m-hafnium oxide, Si-for-Hf substitution neighboring a N interstitial defect, charge -1, at a 4-fold site of O, C1 symmetry, local vibrational mode: the highest of 4, mainly a stretch of O-N / DFT (r2SCAN) (remark: its lab check passed, but had no case like this) / harmonic vibrational frequency 976 cm⁻¹ / harmonic vibrational frequency with silicon-30 substituted for the defect's silicon-28 atom 975 cm⁻¹ / harmonic wavenumber after ¹⁴N → ¹⁵N isotopic substitution at the defect N atom 962 cm⁻¹ / harmonic vibrational frequency with ¹⁸O substituted for ¹⁶O at an O site 1.45 Å from the defect N atom 951 cm⁻¹
gaseous MnOCl⁻, sextet, anion of: chlorooxomanganese / ωB97X-D3(BJ) / harmonic wave number ν̃ of vibration 1 of 4 in order of increasing energy 113 cm⁻¹ / harmonic wave number ν̃ of vibration 2 of 4 in order of increasing energy 115 cm⁻¹ / harmonic wave number ν̃ of vibration 3 of 4 in order of increasing energy 309 cm⁻¹ / harmonic wave number ν̃ of vibration 4 of 4 in order of increasing energy 826 cm⁻¹
hydroxylated (101) face of α-cristobalite SiO2 with 4.9 OH nm⁻² present as single silanols, band of the Si-H stretch of SiH3 bonded to O (3 modes per cell) at the reacting site after the step O-H* + SiH3(NiPr2) → O-SiH3* + HNiPr2, simulation cell of 1.6 nm² / DFT-PBEsol (remark: such values missed their lab check in r2SCAN+rVV10; the product may have lower forms) / intensity-weighted mean harmonic frequency 2135 cm⁻¹
diamond(111) with each topmost C atom bonded to one H atom, band of the C-H stretch of CH bonded to three C (mixed with the motion of the slab's own bonds; 16 modes per cell), simulation cell of 0.9 nm² / rev-vdW-DF2 / intensity-weighted mean harmonic frequency 2862 cm⁻¹
hydroxylated α-Al2O3(0001) slab bearing 15.3 bridging OH per square nanometer of surface, band of the C-H stretch of CH bonded to two C and Hf (the higher in wavenumber of 2 such; 4 modes per cell) at the reacting site after the step O-H* + Hf(MeCp)2Me(OMe) → O-Hf(MeCp)2(OMe)* + CH4, simulation cell of 1.4 nm² / rev-vdW-DF2 (remark: such values missed their lab check in r2SCAN+rVV10; the product may have lower forms) / intensity-weighted mean harmonic frequency 3137 cm⁻¹
(2×1)-reconstructed Ge(100) surface with each dimer capped by one SH and one H and all SH on the same side of the row, band of the bend of GeH bonded to three Ge (8 modes per cell), simulation cell of 1.3 nm² / DFT-PBEsol / intensity-weighted mean harmonic frequency 521 cm⁻¹
silicon-I, H interstitial defect neighboring an O interstitial defect, charge -1, Cs symmetry, local vibrational mode: the 4th highest of 5, a bend or wag of H across its bond to Si / DFT (r2SCAN) / harmonic vibrational frequency 787 cm⁻¹ / wavenumber ν̃ in the harmonic approximation for ²H on the defect's H site 570 cm⁻¹
hydroxylated bixbyite-type In2O3(111) (3.4 bridging OH nm⁻²), loss peak (mostly the O-H stretch of OH bonded to three In) in the infrared difference spectrum (after less before, reacting groups only, field normal to the surface, 20 cm-1 line width) of the step O-H* + HfCl4 → O-HfCl3* + HCl, simulation cell of 1.8 nm² / r2SCAN+rVV10 (remark: such values missed their lab check in r2SCAN+rVV10; the product may have lower forms) / harmonic frequency 3785 cm⁻¹
zinc blende Si0.5Ge0.5, H interstitial defect neighboring a H interstitial defect, an ordered alloy, charge 0, C2v symmetry, local vibrational mode: the 2nd highest of 4, mainly a rattling of the whole H2 molecule / DFT (r2SCAN) / harmonic vibrational frequency 699 cm⁻¹ / harmonic vibrational frequency (64-site supercell, single k-point) 726 cm⁻¹ / harmonic frequency with both H atoms of the defect replaced by D 503 cm⁻¹
gaseous NbI2, name: niobium diiodide / ωB97X-D3(BJ) / harmonic wave number ν̃ of vibration 1 of 3 in order of increasing energy 15 cm⁻¹ / harmonic wave number ν̃ of vibration 2 of 3 in order of increasing energy 170 cm⁻¹ / harmonic wave number ν̃ of vibration 3 of 3 in order of increasing energy 294 cm⁻¹
clean GaN(0001)-2×2 with Ga adatoms, band of the symmetric stretch of H bonded to two Ga (mixed with the antisymmetric stretch of H bonded to two Ga; one mode per cell) at the reacting site after the step H2(g) → H* + H* (at an adatom and the nearest rest atom (bare Ga and bare Ga)), 1.0 nm² cell / rev-vdW-DF2 (remark: the product may have lower forms) / harmonic frequency 941 cm⁻¹
2H-molybdenum disulfide (space group P63/mmc), N-for-S substitution, 2H polytype, at the measured lattice, charge 0, C3v symmetry, local vibrational mode: the 3rd highest of 3, mostly of atoms other than the defect's N, in a phonon gap / DFT (r2SCAN) (remark: its lab check passed, but had no case like this) / harmonic vibrational frequency 252 cm⁻¹
β-silicon nitride (space group P63/m), Mg-for-Si substitution neighboring a Si antisite on the N site, charge 0, Cs symmetry, local vibrational mode: the only one, mostly of atoms other than the defect's Si, in a phonon gap / RPBE at r2SCAN's lattice (remark: its lab check passed, but had no case like this) / harmonic vibrational frequency 793 cm⁻¹
4H-silicon carbide (space group P63mc), N interstitial defect neighboring a N interstitial defect, 4H polytype, charge -2, Cs symmetry, local vibrational mode: the 3rd highest of 6 found about its light atoms, shared by the defect's N and N / PBEsol at r2SCAN's lattice (remark: further local modes may be missing) / harmonic vibrational frequency 1022 cm⁻¹
gaseous NF2Br⁻, doublet, in loosely held pieces, anion of: bromodifluoroamine / ωB97X-D3(BJ) / harmonic wave number ν̃ of vibration 1 of 6 in order of increasing energy 56 cm⁻¹ / harmonic wave number ν̃ of vibration 2 of 6 in order of increasing energy 68 cm⁻¹ / harmonic wave number ν̃ of vibration 3 of 6 in order of increasing energy 146 cm⁻¹ / harmonic wave number ν̃ of vibration 4 of 6 in order of increasing energy 584 cm⁻¹ / harmonic wave number ν̃ of vibration 5 of 6 in order of increasing energy 958 cm⁻¹ / harmonic wave number ν̃ of vibration 6 of 6 in order of increasing energy 1090 cm⁻¹
GaAs(110) with OH and H coadsorbed one per site on all first-layer Ga and As atoms respectively, band of the O-H stretch of OH bonded to Ga (6 modes per cell), simulation cell of 1.4 nm² / rev-vdW-DF2 / intensity-weighted mean harmonic frequency 3650 cm⁻¹
gaseous SeOF2, name: difluorooxoselenium / ωB97X-D3(BJ) / harmonic wave number ν̃ of vibration 1 of 6 in order of increasing energy 279 cm⁻¹ / harmonic wave number ν̃ of vibration 2 of 6 in order of increasing energy 303 cm⁻¹ / harmonic wave number ν̃ of vibration 3 of 6 in order of increasing energy 379 cm⁻¹ / harmonic wave number ν̃ of vibration 4 of 6 in order of increasing energy 660 cm⁻¹ / harmonic wave number ν̃ of vibration 5 of 6 in order of increasing energy 699 cm⁻¹ / harmonic wave number ν̃ of vibration 6 of 6 in order of increasing energy 1111 cm⁻¹
hydroxylated (-111)-oriented monoclinic ZrO2 surface with 4.5 × 10¹⁴ bridging OH/cm², band of the O-H stretch of OH bonded to two Zr (5 modes per cell) at the reacting site before the step O-H* + HfCl4 → O-HfCl3* + HCl, simulation cell of 1.3 nm² / r2SCAN+rVV10 (remark: such values missed their lab check in r2SCAN+rVV10) / intensity-weighted mean harmonic frequency 3766 cm⁻¹ / Morse-corrected vibrational frequency 3579 cm⁻¹ / harmonic wavenumber ν̃ of the deuterated analogue (D instead of H) 2741 cm⁻¹
gaseous NH3, name: ammonia / ωB97X-D3(BJ) / harmonic wave number ν̃ of vibration 1 of 6 in order of increasing energy 1032 cm⁻¹ / harmonic wave number ν̃ of vibration 2 of 6 in order of increasing energy 1677 cm⁻¹ / harmonic wave number ν̃ of vibration 3 of 6 in order of increasing energy 1677 cm⁻¹ / harmonic wave number ν̃ of vibration 4 of 6 in order of increasing energy 3509 cm⁻¹ / harmonic wave number ν̃ of vibration 5 of 6 in order of increasing energy 3632 cm⁻¹ / harmonic wave number ν̃ of vibration 6 of 6 in order of increasing energy 3632 cm⁻¹
2H-aluminum nitride, Sc-for-Al substitution neighboring a H interstitial defect, charge -1, Cs symmetry, local vibrational mode: the 2nd highest of 3 / HSE06 at r2SCAN's lattice / harmonic vibrational frequency 1532 cm⁻¹
ordered Hf0.5Zr0.5O2 (space group Pc), F-for-O substitution neighboring a H interstitial defect, polar orthorhombic phase, Hf and Zr in alternate (001) planes, charge 0, at a 3-fold site of O, C1 symmetry, local vibrational mode: the 2nd highest of 3 / DFT (r2SCAN) / harmonic vibrational frequency 1218 cm⁻¹ / harmonic vibrational frequency (96-site supercell, single k-point) 1200 cm⁻¹ / wavenumber ν̃ in the harmonic approximation for ²H on the defect's H site 889 cm⁻¹
fluorinated hexagonal La2O3(0001), with 15.0 F per nm², band of the La-F stretch of F bonded to three La (one mode per cell), simulation cell of 1.2 nm² / r2SCAN+rVV10 (remark: such values missed their lab check in r2SCAN+rVV10; one of several forms of this termination; less sure, as it couples to atoms that were held) / harmonic frequency 358 cm⁻¹
IGZO (space group P2/m), H interstitial defect neighboring an O self-interstitial, Ga and Zn ordered in rows, charge -1, C1 but nearly Cs symmetry, local vibrational mode: the 3rd highest of 4 found about its light atoms / HSE06 at r2SCAN's lattice (remark: its lab check passed, but had no case like this; the defect has a further local mode, which wasn't calculated) / harmonic vibrational frequency 809 cm⁻¹
gaseous CrF3⁻, quintet, anion of: chromium trifluoride / ωB97X-D3(BJ) / harmonic wave number ν̃ of vibration 1 of 6 in order of increasing energy 66 cm⁻¹ / harmonic wave number ν̃ of vibration 2 of 6 in order of increasing energy 148 cm⁻¹ / harmonic wave number ν̃ of vibration 3 of 6 in order of increasing energy 165 cm⁻¹ / harmonic wave number ν̃ of vibration 4 of 6 in order of increasing energy 485 cm⁻¹ / harmonic wave number ν̃ of vibration 5 of 6 in order of increasing energy 541 cm⁻¹ / harmonic wave number ν̃ of vibration 6 of 6 in order of increasing energy 556 cm⁻¹